Computed values

When orthorhombic ordered V7W0.5Mo0.5 (#65) is calculated with r²SCAN, the lattice constant a is 6.022 Å, the b is 8.484 Å and the unit-cell parameter c is 8.489 Å. We ran r²SCAN on the (11-20) facet of trigonal Zr2HfSiC4 (#156) (6.9 Å thick film) and found that its CBM depth below vacuum is 2.5 eV. We ran r²SCAN on a (100) film of CaCo2Si2 (about 10 Å thick, with Zn for the outermost Co) and found that its DOS near EF (about ±0.2 eV) is 0.545 states/eV per atom. We ran r²SCAN on monoclinic Zr6CN4O (#5) and found that its bulk modulus B0 is 239 GPa. We ran r²SCAN on the (1 1 0) facet of tetragonal Ca3Ag2Zn intermetallic (#123) (7.7 Å thick film) and found that its work function is 3.0 eV. When orthorhombic barium manganese nitride BaMnN3 (#63) is calculated with GGA-PBEsol, the formation energy per atom is -0.7 eV atom⁻¹. We ran HSE06 on the neutral point defect Ag_Sb in trigonal gold silver indium antimonide Au2AgInSb (#156) (30-atom simulation cell) and found that its DOS near EF (about ±0.4 eV) is 0.290 states/eV per atom. We ran r²SCAN on the neutral point defect H_i in trigonal radium manganese fluoride Ra2MnF6 (#164) (27-atom simulation cell) and found that its maximum change in position of a host atom is 0.077 Å. When the (1 1 0) facet of orthorhombic yttrium aluminum nitride Y3AlN (#63) (6.8 Å thick film) is calculated with r2SCAN+SOC, the work function is 2.5 eV. We ran HSE06 on the point defect Fe_Mo in A15 PtMo3 (#223) (substituted fraction x = 1/24) and found that its ΔE_sub is 0.2 eV. We ran HSE06 on Li substituting for Zn in a sheet of ZnIn2Se4 (1 in 4) and found that its calculated energy of the lowest unoccupied state relative to the highest occupied state is 0.000 eV. We ran r²SCAN on HfRh4Ga3 (P4/mmm) and found that its lattice constant a is 4.190 Å and its unit-cell parameter c is 6.566 Å. We ran GGA-PBEsol on trigonal ordered Mg0.125Zn0.875S0.5Se0.5 (#156) and found that its bulk modulus B0 is 68 GPa. When the (1 0 0) facet of orthorhombic gadolinium vanadium oxide GdVO3 (#62) (11.2 Å thick film) is calculated with HSE06 (remark: not the ground state; doubtful), the CBM depth below vacuum is 2.3 eV. We ran OFR2 on N substituting for S in TaSnS2Se2 (P-3m1) (1 in 8) and found that its DOS near EF (about ±0.4 eV) is 0.369 states/eV per atom. We ran GAM on Ni2AuCuSn4 (P-3m1) (remark: doubtful: it includes the strain energy of another functional's geometry) and found that its formation energy per atom is 0.0 eV atom⁻¹.